perovskite-type CaTiO3 in which yttrium replaces 2 of the calcium atoms and aluminum replaces 2 of the titanium atoms in 8 formula units (one SQS realization, zero-stress geometry, s.g. P1, a ≤ b ≤ c in pseudocubic notation) was studied in PBEsol on r2SCAN+rVV10 geometries (remark: not checked against measurements), where its mean Z*aa(O) equals -2.82 e, its average Born dynamical charge of O along b equals -2.81 e and its mean Born effective charge Z*cc of O equals -2.84 e.
Within PBEsol on r2SCAN+rVV10 geometries, SrSnO3 perovskite (film orientation: (111), biaxial strain: +2%, SG: P21/c, axes: pseudocubic, a ≤ b ≤ c) (remark: not checked against measurements) is found to have a mean Z*aa(O) of -2.28 e, an average Born dynamical charge of O along b of -2.28 e and a mean Born effective charge Z*cc of O of -2.27 e.
Within PBEsol on r2SCAN+rVV10 geometries, Ruddlesden-Popper Sr2TiO4 with 1 K for Sr and 1 Ta for Ti in 4 formula units (lowest arrangement found, stress-free, space group Pmm2, the ideal Ruddlesden-Popper cell's axes a ≤ b) (remark: not checked against measurements) is found to have a mean Z*aa(O) of -2.89 e, an average Born dynamical charge of O along b of -2.89 e and a mean Born effective charge Z*cc of O of -2.59 e.
SrTiO3 perovskite ((111) film clamped to the lattice of BaSnO3, space group Cc, pseudocubic axes a ≤ b ≤ c) was studied in PBEsol on r2SCAN+rVV10 geometries (remark: not checked against measurements), where its mean Z*aa(O) equals -2.72 e, its average Born dynamical charge of O along b equals -2.76 e and its mean Born effective charge Z*cc of O equals -2.77 e.
Within PBEsol on r2SCAN+rVV10 geometries, the Ruddlesden-Popper phase Sr3Ti2O7 ((001) epilayer, biaxial strain +0.5%, SG I4/mmm, ideal R-P axes, a ≤ b) (remark: not checked against measurements) is found to have a mean Z*aa(O) of -3.05 e, an average Born dynamical charge of O along b of -3.05 e and a mean Born effective charge Z*cc of O of -2.84 e.
Within PBEsol on r2SCAN+rVV10 geometries, SrHfO3 perovskite ((110)-oriented film under 0% biaxial strain, space group P-1, pseudocubic setting with a ≤ b) (remark: not checked against measurements) is found to have a mean Z*aa(O) of -2.73 e, an average Born dynamical charge of O along b of -2.75 e and a mean Born effective charge Z*cc of O of -2.75 e.
perovskite-type SrTiO3 in which lanthanum replaces 1 of the strontium atoms and aluminum replaces 1 of the titanium atoms in 4 formula units (lowest arrangement found, (001) film clamped to the lattice of SrMoO3, space group P1, pseudocubic axes a ≤ b) was studied in PBEsol on r2SCAN+rVV10 geometries (remark: not checked against measurements; for one orientation of the dopants), where its mean Z*aa(O) equals -2.85 e, its average Born dynamical charge of O along b equals -2.85 e and its mean Born effective charge Z*cc of O equals -2.97 e.
Within PBEsol on r2SCAN+rVV10 geometries, anatase TiO2 with 3 Te for Ti in 8 formula units (one quasi-random cell, stress-free, space group P1, the ideal anatase cell's axes a ≤ b) (remark: not checked against measurements; the anatase cell is partly reconstructed) is found to have a mean Z*aa(O) of -2.58 e, an average Born dynamical charge of O along b of -2.55 e and a mean Born effective charge Z*cc of O of -2.79 e.
a (001) superlattice of rock-salt MgO and CaO (2 and 2 cation planes in turn, stress-free, space group P4/nmm, pseudocubic axes a ≤ b) was studied in PBEsol on r2SCAN+rVV10 geometries (remark: not checked against measurements), where its mean Z*aa(O) equals -2.23 e, its average Born dynamical charge of O along b equals -2.23 e and its mean Born effective charge Z*cc of O equals -2.15 e.
Within PBEsol on r2SCAN+rVV10 geometries, CaZrO3 perovskite ((001) film at +3% biaxial strain, space group Cc, pseudocubic axes a ≤ b) (remark: not checked against measurements) is found to have a mean Z*aa(O) of -2.66 e, an average Born dynamical charge of O along b of -2.66 e and a mean Born effective charge Z*cc of O of -2.69 e.
Within PBEsol on r2SCAN+rVV10 geometries, Sc-doped rutile TiO2 with 1 Sc replacing Ti and 1 interstitial H per 8 formula units (energetically most favorable arrangement found, stress-free (P1), referred to the ideal rutile cell with a ≤ b) (remark: not checked against measurements) is found to have a mean Z*aa(O) of -2.86 e, an average Born dynamical charge of O along b of -2.90 e, a mean Born effective charge Z*cc of O of -3.37 e, a mean Z*aa(H) of 0.82 e, an average Born dynamical charge of H along b of 0.49 e and a mean Born effective charge Z*cc of H of 0.40 e.
Within PBEsol on r2SCAN+rVV10 geometries, (In, Cl) co-doped rutile TiO2 with 1 In replacing Ti and 1 Cl replacing O in 8 formula units (minimum-energy configuration among those examined, no residual stress, sp. gr. Cm, rutile parent-cell axes (a ≤ b)) (remark: not checked against measurements) is found to have a mean Z*aa(O) of -2.79 e, an average Born dynamical charge of O along b of -2.77 e, a mean Born effective charge Z*cc of O of -3.26 e, a mean Z*aa(Cl) of -1.31 e, an average Born dynamical charge of Cl along b of -1.31 e and a mean Born effective charge Z*cc of Cl of -1.63 e.
the anatase polymorph of TiO2 with substitution of 1 Ti by Ta and 1 O by N in every 8 formula units (lowest-energy arrangement identified, unstressed, Cm, a ≤ b in the ideal anatase setting) was studied in PBEsol on r2SCAN+rVV10 geometries (remark: not checked against measurements), where its mean Z*aa(O) equals -3.38 e, its average Born dynamical charge of O along b equals -3.15 e, its mean Born effective charge Z*cc of O equals -2.86 e, its mean Z*aa(N) equals -1.11 e, its average Born dynamical charge of N along b equals -7.05 e and its mean Born effective charge Z*cc of N equals -3.43 e.
an anatase TiO2 supercell of 8 formula units with 4 In and 4 Sb substituting for Ti (lowest in energy of the arrangements tried, relaxed to σij = 0, I-4m2 space group, indexed on the ideal anatase cell with a ≤ b) was studied in PBEsol on r2SCAN+rVV10 geometries (remark: not checked against measurements), where its mean Z*aa(O) equals -2.11 e, its average Born dynamical charge of O along b equals -2.11 e and its mean Born effective charge Z*cc of O equals -2.01 e.
Within PBEsol on r2SCAN+rVV10 geometries, Be-substituted rocksalt MgO (4 Be_Mg per 16-f.u. cell) (one SQS realization, zero-stress geometry, s.g. P1, a ≤ b ≤ c in pseudocubic notation) (remark: not checked against measurements) is found to have a mean Z*aa(O) of -1.94 e, an average Born dynamical charge of O along b of -1.95 e and a mean Born effective charge Z*cc of O of -1.94 e.
Within PBEsol on r2SCAN+rVV10 geometries, Sc-doped rutile TiO2 with 1 Sc replacing Ti and 1 interstitial H per 16 formula units (energetically most favorable arrangement found, stress-free (P1), referred to the ideal rutile cell with a ≤ b) (remark: not checked against measurements; the rutile cell can't hold a distortion that may lower it) is found to have a mean Z*aa(O) of -2.97 e, an average Born dynamical charge of O along b of -3.02 e, a mean Born effective charge Z*cc of O of -3.62 e, a mean Z*aa(H) of 0.78 e, an average Born dynamical charge of H along b of 0.56 e and a mean Born effective charge Z*cc of H of 0.46 e.